| Formula | Symmetry | System | Functional | Result |
|---|---|---|---|---|
| trigonal Pd2AuAgSn4 | P-3m1, no. 164 | neutral Au vacancy (VAu), 32 atoms/cell | DFT-r2SCAN | average outward displacement of the defect's nearest neighbors -0.078 Å; largest atomic shift in the host crystal 0.096 Å |
| tetragonal Mg4Au5Al | P4/mmm, no. 123 | - | DFT-PBEsol | volume 17 Å^3/atom |